DFT results

At the r2SCAN+rVV10 level, a 5-layer stack of WS2 in AbA BcB CaC AbA BcB stacking (sites lettered from the bottom, anions in capitals) (remark: not checked against measurements) shows a ⟨φ⟩_5 − ⟨φ⟩_4 (layer averages of the electrostatic potential at the atoms, numbered from the lowest layer) of -60.6 mV and a net electron transfer from layer 4 to the overlying layer 5 of 1.70 ×10¹² cm⁻².
At the r2SCAN+rVV10 level, a 5-layer stack of BN in Ab Bc Ab Ba Ab stacking (sites labeled bottom to top, uppercase for anions and lowercase for cations) (remark: not checked against measurements) shows a ⟨φ⟩_5 − ⟨φ⟩_4 (layer averages of the electrostatic potential at the atoms, numbered from the lowest layer) of -26.3 mV and a net electron transfer from layer 4 to the overlying layer 5 of 0.18 ×10¹² cm⁻².
At the r2SCAN+rVV10 level, a 5-layer stack of WSe2 in AbA BcB CaC AbA CaC stacking (sites labeled bottom to top, uppercase for anions and lowercase for cations) (remark: not checked against measurements) shows a ⟨φ⟩_5 − ⟨φ⟩_4 (layer averages of the electrostatic potential at the atoms, numbered from the lowest layer) of 38.7 mV and a net electron transfer from layer 4 to the overlying layer 5 of -1.35 ×10¹² cm⁻².
At the r2SCAN+rVV10 level, a 5-layer stack of MoS2 in AbA CaC AbA BcB CaC stacking (sites lettered from the bottom, anions in capitals) (remark: not checked against measurements) shows a ⟨φ⟩_5 − ⟨φ⟩_4 (layer averages of the electrostatic potential at the atoms, numbered from the lowest layer) of -62.6 mV and a net electron transfer from layer 4 to the overlying layer 5 of 1.78 ×10¹² cm⁻².